Calculated properties

MACE-MPA-0 (machine-learned potential) gives Pd₇Ti₂ (C2/m) an incompressibility of 149 GPa. PET-OMat-S (machine-learned potential) predicts that Ru5Ir (Cmmm) has an incompressibility of 303 GPa. rev-vdW-DF2 gives As₂S₂Se (R-3m) an incompressibility of 41 GPa. rVV10 predicts that Ti₂SiAsTe₂ (P-4m2) has an incompressibility of 50 GPa. PBEsol gives MgAg2Sn (P4/mmm) an incompressibility of 80 GPa. PET-OMat-S (machine-learned potential) predicts that Al₃Rh₂Mo (P4/mmm) has an incompressibility of 180 GPa. PBEsol gives GaO (P4₁2₁2) an incompressibility of 95 GPa. PBEsol gives Al₃Ga₃As₂Sb₄ (P3m1) an incompressibility of 56 GPa. rev-vdW-DF2 gives P₂Se₃ (P-3m1) (same cell size and shape as As₂Se₃) an incompressibility of 17 GPa. PBEsol gives Ga₂Pd₉Hf (P4/mmm) an incompressibility of 191 GPa. PBEsol gives NbZr₄N₄ (I4/m) an incompressibility of 240 GPa. r²SCAN+rVV10 predicts that HfSnSSe₃ (Pm) (same cell size and shape as SnTiSSe₃) has an incompressibility of 47 GPa. SevenNet-l3i5 (machine-learned potential) predicts that NbLiO₃ (R-3c) (same cell size and shape as LiUO₃) has an incompressibility of 61 GPa. In the lab, unstrained NbLiO3 (R3c) shows a bulk modulus of 115.4 GPa (single crystal, 298 K, constant E, Reuss value from measured single-crystal elastic constants). SevenNet-l3i5 (machine-learned potential) predicts that Y3TaCo8 (R3m) has an incompressibility of 117 GPa. SevenNet-l3i5 (machine-learned potential) predicts that RbMg4Bi3 (P4/mmm) has an incompressibility of 18 GPa. r²SCAN+D3(BJ) gives ZrSeS4 (P2/m) an incompressibility of 37 GPa. PET-OMat-S (machine-learned potential) predicts that Hf2Cr (C2/m) has an incompressibility of 128 GPa. PET-OMAD-S (machine-learned potential) gives Al₃Ga₃P₄As₂ (P3m1) an incompressibility of 75 GPa. SevenNet-l3i5 (machine-learned potential) gives Pt₁₂WMg₃ (P4/mmm) an incompressibility of 213 GPa. PBEsol predicts that Mo₂Ta₄C₃ (P3m1) (same cell size and shape as Ta₄Cr₂C₃) has an incompressibility of 367 GPa. PBEsol gives Ir₂BC₃ (Fmm2) (remark: doubtful) an incompressibility of 318 GPa. PBEsol predicts that PbZn₂AuBa (I4mm) has an incompressibility of 57 GPa. SevenNet-0 (machine-learned potential) gives MgBeHg4Se6 (P3m1) an incompressibility of 46 GPa. PBEsol predicts that TiKRbCl₆ (I-4) (same cell size and shape as RbKZrCl₆) has an incompressibility of 6 GPa.